Calculated properties

Task: estimate the SG4 result for Ta₄MnCo in I422.
Answer: volume per atom 15.4 Å³/atom

Task: estimate the PET-MAD-S 1.6+D3(BJ) (machine-learned potential) result for LuGe₂NbO₈ in I-4.
Answer: G_H 87.11 GPa, isotropic Young's modulus in the Voigt–Reuss–Hill (VRH) scheme 229.3 GPa, single-crystal elastic constant C11 398.7 GPa, single-crystal elastic constant C12 169.6 GPa, single-crystal elastic constant C13 125.1 GPa and single-crystal elastic constant C33 279.4 GPa

Q: What does DFT-LDA give for MgSn₄Se₅ in R-3m?
A: The volume per atom is 24.8 Å³/atom.

Task: estimate the DFT (PBEsol) result for Sc₂TiGaC in P4/mmm.
Answer: K_0 124 GPa

Task: estimate the r2SCAN meta-GGA result for Ba₃SiS₄O in R3m.
Answer: mean electronic dielectric constant ε_∞ 4.181, static refractive index n(0) averaged over directions 2.045 and extraordinary minus ordinary refractive index -0.142

Q: What does PET-MAD-S 1.6 (machine-learned potential) give for KLaIn₂I₅Cl in P1 (remark: without LO-TO splitting)?
A: The ω_max(Γ) is 210 cm-1.

Q: What does HSE06 hybrid DFT give for HfCuSi₂ in P4/nmm ((001) plane strained biaxially by +1.2%)?
A: The volume per atom is 15.4 Å³/atom.

Q: What does DFT (PBEsol) give for BaSr₂Sc₄O₉ in R-3m?
A: The ΔH_f is -3.32 eV atom⁻¹.

Q: What does DFT (PBEsol) give for CrMn₂Ni in Fm-3m (remark: doubtful)?
A: The N(E) within ~0.2 eV of E_F is 1.125 states/eV per atom, the average Fermi velocity is 1.985 10⁵ m/s, the spin polarization ratio near the Fermi energy is -55.56 %, the G_H is 54.76 GPa, the isotropic Young's modulus in the Voigt–Reuss–Hill (VRH) scheme is 149.2 GPa and the single-crystal elastic constant C11 is 199.9 GPa.

Task: estimate the N12 result for Ca2ScNbO6 in Fm-3m (remark: without LO-TO splitting).
Answer: ω_max(Γ) 899 cm-1

Task: estimate the HSE06 hybrid DFT result for PbCdSSe in P3m1.
Answer: calculated band gap 2.03 eV

Task: estimate the PET-OMAD-S (machine-learned potential) result for BaAgAuS₂ in Cmme.
Answer: K_0 58 GPa

Task: estimate the r2SCAN meta-GGA result for Zn3S2Te in P3m1.
Answer: m_e* 0.17 m_e

Task: estimate the DFT (PBEsol) result for SrSbPO₆ in P312.
Answer: lowest zone-centre optic mode frequency (negative when imaginary) 130.3 cm-1, mean electronic dielectric constant ε_∞ 3.439, static refractive index n(0) averaged over directions 1.854 and extraordinary minus ordinary refractive index -0.186

Q: What does HSE06 hybrid DFT give for HfPtNiZn in F-43m ((111) plane strained biaxially by +2%) (remark: without LO-TO splitting)?
A: The ω_max(Γ) is 180 cm-1.

Task: estimate the r2SCAN meta-GGA result for SrZnGa2Sn in Imm2.
Answer: volume per atom 22.7 Å³/atom

Q: What does DFT (PBEsol) give for ZnGa₂Se₄ in P-42m?
A: The volume per atom is 23.4 Å³/atom.

Task: estimate the RPA@r2SCAN result for SrSiO3 in Pm-3m.
Answer: ΔH_f -3.06 eV atom⁻¹
In experiments on SrSiO3 (C2/c), the formation enthalpy is -3.3868 eV/atom (298 K).

Q: What does DFT (PBEsol) give for KScPo₂ in P6₃/mmc?
A: The calculated band gap is 0.49 eV.

Q: What does r2SCAN+SOC give for SrCa₄CdSe₆ in C2/m?
A: The calculated band gap is 2.39 eV.

Q: What does PBEsol+DMFT give for W₂Mo₂Si₇Ge in I4mm?
A: The largest persistent d-electron local moment in the paramagnet is 0.072 μB, the largest instantaneous d-shell magnetic moment is 1.669 μB and the quasiparticle mass enhancement 1/Z is 1.031.

Q: What does DFT (PBEsol) give for Rb₂PdCl₃Br in Amm2?
A: The volume per atom is 32.7 Å³/atom.

Q: What does HSE06 hybrid DFT give for SnPb2SiO8 in P2/m?
A: The mean Pb-site bond distance (CN = 6) is 2.135 Å.

Q: What does TASK give for LiLaS₂ in P-3m1?
A: The m_e* is 0.83 m_e.